Computed values

Formula	System	Theory	Remark	Argon vibrational wavenumber in the fixed host (lowest of three modes) [cm^-1]	ν$_{2}$ of Ar (fixed host, ν$_{1}$ ≤ ν$_{2}$ ≤ ν$_{3}$) [cm^-1]	Vibrational frequency ν$_{max}$ of Ar (highest of 3 modes, fixed host) [cm^-1]
excess argon atom in a-TiSi	in one cell, at the most stable site, with nearby atoms Ti 2.50, Ti 2.67, Si 3.13 Å away	r2SCAN meta-GGA	a most stable site has a host atom moved to another place, and a lower one may have been missed; a learned potential made the glass	166	186	213
excess argon atom in a-TaN	in one cell, at the most stable site, with nearby atoms N 2.54, N 2.68, Ta 2.75, Ta 2.76, N 2.81, Ta 2.83, N 2.84, N 2.85, Ta 2.86, N 2.91, Ta 3.25, Ta 3.26, Ta 3.37, Ta 3.45, Ta 3.48 Å away	r2SCAN meta-GGA	a learned potential made the glass	159	211	294